Within LAK on r2SCAN geometries, an O atom (bonded to 1 Ga and 3 Zn; 3.38 Å from the defect) at interstitial H (charge +1; as a hydroxyl; nearest metals Zn at 2.4 Å, In at 2.7 Å, In at 2.9 Å, Zn at 2.9 Å and In at 2.9 Å) in non-crystalline InGaZnO4 (remark: such values missed their lab check; a learned potential made the glass; includes a lasting rearrangement of the glass) is found to have a nuclear quadrupole coupling constant C_Q of ¹⁷O of 3.09 MHz.